Computed values

compound & space group & system & theory & remark & calculated band gap E$_{g}$ [eV] \\
\hline
CdSe$_{2}$Te$_{2}$Zn$_{3}$ & Cm, monoclinic & (010) facet, 8.4 Å film & hybrid DFT (HSE06) & - & 2.65 \\
Al₂DySi₂ & P3̄m1, #164 & - & hybrid DFT (HSE06) & not the ground state & 0.00 \\